First-principles data

r2SCAN+rVV10 run on ordered W0.25Mo0.75Se0.5Te1.5 in Cm, monoclinic, neutral Se_Te (site 1 of 6), supercell size: 24 atoms, reference: pure elements finished: ΔE_f = -0.6 eV
r2SCAN run on BaAgTeF in P4/nmm, tetragonal finished: calculated maximum gap around the Fermi energy = 2.066 eV, calculated energy separation between the highest filled and lowest empty states = 2.066 eV
PBEsol run on Ca3Pd2Ag in P4/mmm, (110) surface, 5.0 Å film finished: electron work function = 2.6 eV
PBEsol run on Cu2CdSiS2Se2 in Fmm2, orthorhombic, (110) surface plane, film thickness 11.1 Å finished: E_vac − E_CBM = 5.0 eV
r2SCAN run on MoWO6 in P4mm (remark: doubtful: the cell and its end members may not have kept one structure) finished: WO3–MoO3 mixing energy (P4/nmm endmembers as reference) = 3.088 meV atom⁻¹
HSEsol run on intermetallic VW3Cr4 in P4/mmm, tetragonal, (110) surface plane, film thickness 6.3 Å finished: near-Fermi-level density of states (DOS, window half-width ≈ 0.2 eV) = 0.729 states/eV per atom
SG4 run on barium strontium oxide (BaSr5O6) in C2/m, monoclinic, (010) surface plane, film thickness 11.0 Å finished: valence band maximum below the vacuum level = 2.9 eV
r2SCAN run on NbMoCoAl9 in P312, neutral Al vacancy (site 3 of 4), 36-atom cell, from the pure elements (remark: doubtful) finished: ΔE_f = 1.2 eV